{"formula": "Ba2(CN2)Cl2", "sg": "C2/m", "xc": "r2SCAN+rVV10 shifted to the HSE06 gap", "n (E ∥ b, λ = 589 nm)": 1.71, "principal refractive index at 589 nm (axis inclined 25° to c)": 1.71, "index of refraction at 17° to the a-axis for a wavelength of 589 nm": 1.95}
{"formula": "C12H38CuN16O12", "sg": "P-1", "xc": "r2SCAN+rVV10 shifted to the HSE06 gap", "n(589 nm) at 28° from the b axis": 1.63, "refractive index at 589 nm nearly normal to the ab plane": 1.70, "index of refraction at 13° to the a-axis for a wavelength of 589 nm": 1.81}
{"formula": "Cs2NaBi", "sg": "Cmcm", "xc": "r2SCAN shifted to the HSE06 gap with spin–orbit coupling", "a-axis refractive index at 589 nm": 2.60, "n (E ∥ b, λ = 589 nm)": 2.67, "c-axis refractive index at 589 nm": 2.50}
{"formula": "PmCmV₂O₈", "sg": "I4̄m2", "xc": "r2SCAN shifted to the HSE06 gap", "refractive index at 589 nm (E ⊥ c)": 2.02, "c-axis refractive index at 589 nm": 2.18}
{"formula": "silver magnesium scandium fluoride AgMgScF₆", "sg": "P3̄1c", "xc": "r2SCAN shifted to the HSE06 gap", "refractive index at 589 nm (E ⊥ c)": 1.50, "c-axis refractive index at 589 nm": 1.48}
{"formula": "sodium lanthanum neodymium telluride Na₃LaNd₂Te₆", "sg": "C2/m", "xc": "r2SCAN+rVV10 shifted to the HSE06 gap", "refractive index at 589 nm normal to the ab plane": 2.82, "n (E ∥ b, λ = 589 nm)": 3.09, "a-axis refractive index at 589 nm": 3.09}
{"formula": "sodium bismuth indium oxide Na₄BiIn₃O₈", "sg": "R3̄m", "xc": "r2SCAN shifted to the HSE06 gap", "refractive index at 589 nm (E ⊥ c)": 2.11, "c-axis refractive index at 589 nm": 1.98}
{"formula": "K₂Sb₄O₁₁", "sg": "C2/m", "xc": "r2SCAN shifted to the HSE06 gap", "principal refractive index at 589 nm (axis inclined 20° to c)": 1.76, "n (E ∥ b, λ = 589 nm)": 1.76, "index of refraction at 25° to the a-axis for a wavelength of 589 nm": 1.79}